First-principles data

| compound | case | theory | remark | molecular adsorption energy (negative if bound) [eV] |
|---|---|---|---|---|
| bare Cu(100) | (cyclopentadienyl)tris(dimethylamido)hafnium adsorbed, 1.01 nm² cell | rev-vdW-DF2//r2SCAN+rVV10 | this method missed its lab check on desorption; crowded by its periodic images; the adsorbed molecule has a nearly broken bond | -1.19 |